G0W0@ωB97X-D3(BJ)//ωB97X-D3(BJ) predicts that gaseous Hf(SiCl3)Cl3 (name: trichloro(trichlorosilyl)hafnium) (remark: not checked against measurements) has an electron binding energy of occupied level 7, numbered downward from the highest with degenerate levels taken together of 13.7 eV, an electron binding energy of occupied level 8, numbered downward from the highest with degenerate levels taken together of 13.8 eV, an electron binding energy of occupied level 9, numbered downward from the highest with degenerate levels taken together of 14.5 eV, an electron binding energy of occupied level 10, numbered downward from the highest with degenerate levels taken together of 17.5 eV, an electron binding energy of occupied level 11, numbered downward from the highest with degenerate levels taken together of 25.3 eV and an electron binding energy of occupied level 12, numbered downward from the highest with degenerate levels taken together of 26.3 eV.
G0W0@ωB97X-D3(BJ)//ωB97X-D3(BJ) predicts that gaseous TiCl3(NC4H8) (name: trichloro(pyrrolidino)titanium) (remark: not checked against measurements) has an electron binding energy of occupied level 7, numbered downward from the highest with degenerate levels taken together of 12.6 eV, an electron binding energy of occupied level 8, numbered downward from the highest with degenerate levels taken together of 12.7 eV, an electron binding energy of occupied level 9, numbered downward from the highest with degenerate levels taken together of 13.1 eV, an electron binding energy of occupied level 10, numbered downward from the highest with degenerate levels taken together of 13.2 eV, an electron binding energy of occupied level 11, numbered downward from the highest with degenerate levels taken together of 14.2 eV and an electron binding energy of occupied level 12, numbered downward from the highest with degenerate levels taken together of 14.8 eV.
G0W0@ωB97X-D3(BJ)//ωB97X-D3(BJ) predicts that gaseous MoF2 (name: molybdenum difluoride) (remark: not checked against measurements) has an electron binding energy of occupied level 7, numbered downward from the highest with degenerate levels taken together of 15.7 eV, an electron binding energy of occupied level 8, numbered downward from the highest with degenerate levels taken together of 16.1 eV, an electron binding energy of occupied level 9, numbered downward from the highest with degenerate levels taken together of 35.2 eV and an electron binding energy of occupied level 10, numbered downward from the highest with degenerate levels taken together of 35.7 eV.
G0W0@ωB97X-D3(BJ)//ωB97X-D3(BJ) predicts that gaseous HfCl3(NEt2) (name: trichloro(diethylamido)hafnium) (remark: not checked against measurements) has an electron binding energy of occupied level 7, numbered downward from the highest with degenerate levels taken together of 12.8 eV, an electron binding energy of occupied level 8, numbered downward from the highest with degenerate levels taken together of 13.1 eV, an electron binding energy of occupied level 9, numbered downward from the highest with degenerate levels taken together of 13.5 eV, an electron binding energy of occupied level 10, numbered downward from the highest with degenerate levels taken together of 13.6 eV, an electron binding energy of occupied level 11, numbered downward from the highest with degenerate levels taken together of 14.1 eV and an electron binding energy of occupied level 12, numbered downward from the highest with degenerate levels taken together of 15.0 eV.
G0W0@ωB97X-D3(BJ)//ωB97X-D3(BJ) gives gaseous Pt(CO)2 (name: dicarbonylplatinum) (remark: not checked against measurements) an electron binding energy of occupied level 7, numbered downward from the highest with degenerate levels taken together of 19.6 eV, an electron binding energy of occupied level 8, numbered downward from the highest with degenerate levels taken together of 20.1 eV and an electron binding energy of occupied level 9, numbered downward from the highest with degenerate levels taken together of 35.8 eV.
G0W0@ωB97X-D3(BJ)//ωB97X-D3(BJ) gives gaseous AsH2Et (name: ethylarsine) an electron binding energy of occupied level 7, numbered downward from the highest with degenerate levels taken together of 15.8 eV and an electron binding energy of occupied level 8, numbered downward from the highest with degenerate levels taken together of 19.2 eV.
G0W0@ωB97X-D3(BJ)//ωB97X-D3(BJ) gives gaseous Ir(O2CH)3 (name: tris(formato)iridium) (remark: not checked against measurements) an electron binding energy of occupied level 7, numbered downward from the highest with degenerate levels taken together of 14.2 eV, an electron binding energy of occupied level 8, numbered downward from the highest with degenerate levels taken together of 15.5 eV, an electron binding energy of occupied level 9, numbered downward from the highest with degenerate levels taken together of 16.1 eV, an electron binding energy of occupied level 10, numbered downward from the highest with degenerate levels taken together of 16.7 eV, an electron binding energy of occupied level 11, numbered downward from the highest with degenerate levels taken together of 17.2 eV and an electron binding energy of occupied level 12, numbered downward from the highest with degenerate levels taken together of 17.7 eV.
G0W0@ωB97X-D3(BJ)//ωB97X-D3(BJ) predicts that gaseous Mo(PhEt)(CO) (name: carbonyl(ethylbenzene)molybdenum) (remark: not checked against measurements) has an electron binding energy of occupied level 7, numbered downward from the highest with degenerate levels taken together of 12.4 eV, an electron binding energy of occupied level 8, numbered downward from the highest with degenerate levels taken together of 13.0 eV, an electron binding energy of occupied level 9, numbered downward from the highest with degenerate levels taken together of 13.3 eV, an electron binding energy of occupied level 10, numbered downward from the highest with degenerate levels taken together of 14.1 eV, an electron binding energy of occupied level 11, numbered downward from the highest with degenerate levels taken together of 14.2 eV and an electron binding energy of occupied level 12, numbered downward from the highest with degenerate levels taken together of 14.2 eV.